Simulation summary

Formula, Symmetry, Case, Method, Remark, Result
alpha-quartz SiO2, P3221, "C on O's site next to C on Si's site, charge +2, C1 symmetry, local vibrational mode: the highest of 4", HSE06 at r²SCAN's lattice, "its lab check passed, but had no case like this", harmonic vibrational wavenumber 1680 cm^-1
(2×1) reconstruction of clean Si(001), -, "band of the antisymmetric Si-H stretch of SiH2 bonded to Si (mixed with the Si-H stretch of SiH2 bonded to Ge and Si; one mode per cell) at the reacting site after the step Si2H6(g) → Si2H5* + H* (at the two atoms of one dimer (bare Si and bare Ge)), in-plane cell area of 2.4 nm²", rev-vdW-DF2, the product may have lower forms, ω_harm 2147 cm^-1
β-Si3N4(0001) covered with NH2 (6.0 nm⁻²) and NH (6.0 nm⁻²), -, "band of the Si-N stretch of NH2 bonded to Si (mixed with the bend of CH bonded to two C and Hf; motion of the slab's own bonds; one mode per cell) at the reacting site after the step N-H* + Hf(MeCp)2Me(OMe) → N-Hf(MeCp)2(OMe)* + CH4, in-plane cell area of 1.5 nm²", r²SCAN+rVV10, such values missed their lab check in r2SCAN+rVV10; the product may have lower forms, ω_harm 836 cm^-1
monoclinic HfO2, P21/c, "Sc on Hf's site next to Si on Hf's site, charge -1, C1 symmetry, local vibrational mode: the 2nd highest of 2, mainly a stretch of O-Si", r2SCAN, "its lab check passed, but had no case like this; may lie within the host's longitudinal optical band", harmonic vibrational wavenumber 855 cm^-1; harmonic LVM frequency ω with ³⁰Si instead of ²⁸Si as the defect Si atom 849 cm^-1; harmonic wavenumber after ¹⁶O → ¹⁸O isotopic substitution of one oxygen atom 1.67 Å from the defect's silicon 832 cm^-1